{"compound": "InBAl2N4", "space_group": "Cm", "method": "r²SCAN", "theoretical band gap [eV]": 2.2}
{"compound": "Mo3Cr3Si2", "space_group": "R32", "system": "-1.5% uniaxial strain along [0001]", "method": "GGA-PBE", "theoretical band gap [eV]": 0.0}
{"compound": "tetragonal Hf2PtNiGe2", "space_group": "P-4m2, No. 115", "method": "r²SCAN0", "theoretical band gap [eV]": 1.3}
{"compound": "monoclinic Ge4SSe2Te", "space_group": "Pm, No. 6", "system": "+4.5% uniaxial strain parallel to [001]", "method": "r²SCAN", "theoretical band gap [eV]": 0.6}
{"compound": "GeBi2S2Te2", "system": "2D sheet, uniaxially strained in-plane by +3.2%, normal to a shortest lattice vector, remaining dimensions unchanged", "method": "HSE", "theoretical band gap [eV]": 1.2}
{"compound": "galena (PbS)", "measured": "band gap 0.42 eV (NaCl type)", "method": "GW (G₀W₀@PBE)", "theoretical band gap [eV]": 0.7}
{"compound": "tetragonal Ag2Li2OI2", "space_group": "I4/mmm, No. 139", "system": "lattice fixed to that of Na2Li2OI2", "method": "HSE06@PBE", "theoretical band gap [eV]": 2.1}
{"compound": "KFeTe2", "space_group": "C2/c", "method": "MS2", "theoretical band gap [eV]": 0.4}
{"compound": "hexagonal SrPbSn", "space_group": "P6_3/mmc, No. 194", "method": "GGA-PBEsol", "theoretical band gap [eV]": 0.0}
{"compound": "trigonal In5GaNAs5", "space_group": "P3m1, No. 156", "method": "r²SCAN", "theoretical band gap [eV]": 0.0}
{"compound": "CSi7", "space_group": "R3", "method": "GFN1-xTB (tight binding)", "theoretical band gap [eV]": 0.0}
{"compound": "orthorhombic CaCdOTe", "space_group": "Cmcm, No. 63", "method": "rev-vdW-DF2", "theoretical band gap [eV]": 0.0}